Ge$_{2}$Si$_{3}$Sn [P3m1], neutral vacancy on the tin sublattice, pure-element reservoirs, 24-atom supercell
functional: DFT-PBEsol
ΔE$_{f}$: 1.63 eV

magnesium monoxide (MgO) [Fm$\bar{3}$m], copper dopant on a magnesium site, sublattice concentration 1/16
functional: r2SCAN+D3(BJ)
net magnetic moment of the simulation cell (spin only): 1 μ_B
max. atomic spin moment m$_{s}$: 0.644 μ_B

Si$_{5}$Sn [Imm2]
functional: GLLB-SC
remark: doubtful
electron effective mass m*: 0.27 m_e

tetragonal In<sub>2</sub>GaAlN<sub>4</sub> (indium gallium aluminum nitride) [I-4, No. 82], neutral oxygen interstitial, 32-atom supercell, referenced to the pure elements
functional: DFT-PBEsol
remark: doubtful: it includes the strain energy of another functional's geometry
ΔE$_{f}$: 0.47 eV

GaMgNi$_{2}$ [Fm$\bar{3}$m], (110) facet, 8.3 Å thick film
functional: MACE-MPA-0 (machine-learned potential)
E$_{surf}$: 1.20 J/m²

ordered Ge$_{0.2}$Si$_{0.8}$C [I$\bar{4}$m2], neutral carbon interstitial, 50-site supercell
functional: TASK
theoretical width of the largest electronic gap close to E$_{F}$: 1.403 eV
theoretical E$_{gap}$ (HOMO-LUMO): 0.319 eV

ordered Hf$_{0.75}$Zr$_{0.25}$Se$_{2}$, two-dimensional crystal
functional: GLLB-SC
remark: doubtful: the result may have an error that comes from the set-up or the analysis
electron effective mass m*: 0.41 m_e

NbW$_{2}$ [Fmmm]
functional: MACE-MPA-0 (machine-learned potential)
formation energy per atom: -0.06 eV per atom